Task: estimate the ωB97M-V//r2SCAN+rVV10 result for the reaction [C5H13O2Si]* + Ru(tmm)(CO)3 → [C5H13O2Si]Ru(tmm)(CO)2* + CO (Ru(tmm)(CO)3 = tricarbonyl(trimethylenemethane)ruthenium) at a full inhibitor layer of trimethoxy(propyl)silane (bound by Si(nPr)(OMe)3 + H* → SiC5H13O2* + CH4O; 2.8 per nm²) on OH-terminated amorphous SiO2 (4.1 OH nm⁻²) (A = 1.45 nm² per cell) (remark: not checked against measurements; an unconfirmed saddle; one patch of a glass that a learned potential made; the slab has a lower form).
Answer: transition-state energy (relative to the separated reactants) 1.05 eV and activation barrier (from the adsorbed state) 1.56 eV